formula, case, method, share released [%]
SiO2 with the AFI framework at 370 K and 3 bar, "10% SF6 in N2, emptied to 0.02 bar", PBE-D4, 31.0